Simulation summary

Q: What does r2SCAN+rVV10 give for a free-standing (112) slab of tetragonal (P42/nmc) Hf₀.₅Zr₀.₅O₂ with 8 cation layers (indexed on a 3.6 × 3.6 × 5.2 Å cell, Hf and Zr in alternate planes, with 3 HF taken up on each face per 37 Å² cell) (remark: not checked against measurements; it may have no barrier to the lower form; sensitive to the arrangement of H; only metastable; the k-mesh can miss a band edge)?
A: The IP (average of both sides) is 7.76 eV, the electron affinity χ (two-surface average) is 2.92 eV and the computed band-gap energy (counting any surface states) is 4.85 eV.